First-principles data

SrRhZn, (100) film, about 9 Å thick (on the ordered crystal's own axes), with Cu for the outermost Rh by hybrid DFT (HSE06) -> workfunction 3.09 eV
In3PAs2 (space group P63mc, No. 186), neutral F_i defect, supercell size: 36 atoms, reference: pure elements by rMS-RPBEl (remark: doubtful: it includes the strain energy of another functional's geometry) -> formation energy -1.69 eV